r²SCAN, against HSE06's band edges predicts that a substitutional lithium impurity at the aluminum site (Li_Al) in zincblende AlP (F-43m, #216) has a peak of the defect's emission of 0.72 eV and a defect's classical barrier to capture of 0.37 eV.
r²SCAN, against HSE06's band edges predicts that a substitutional arsenic impurity at the oxygen site (As_O) in orthorhombic ZrO₂ (Pca2₁, #29) has a peak of the defect's emission of 2.42 eV and a defect's classical barrier to capture of 1.81 eV.
r²SCAN, against HSE06's band edges predicts that a substitutional antimony impurity at the oxygen site (Sb_O) in wolframite-type ScTaO₄ has a peak of the defect's emission of 3.41 eV and a defect's classical barrier to capture of 3.51 eV.
r²SCAN+rVV10, against HSE06's band edges gives a zinc vacancy (V_Zn) in orthorhombic HgZn₃Se₄ (Pmn2₁, #31) a peak of the defect's emission of 0.00 eV and a defect's classical barrier to capture of 0.04 eV.
r²SCAN, against HSE06's band edges gives a substitutional arsenic impurity at the oxygen site (As_O) in cubic Y₃ScO₆ (Ia-3, #206) a peak of the defect's emission of 2.55 eV and a defect's classical barrier to capture of 1.70 eV.
r²SCAN+rVV10, against HSE06's band edges gives Be on C's site in CO2 (Pa-3) (remark: relaxed again to a volume 8% smaller than its try's) a peak of the defect's emission of 1.24 eV and a defect's classical barrier to capture of 0.32 eV.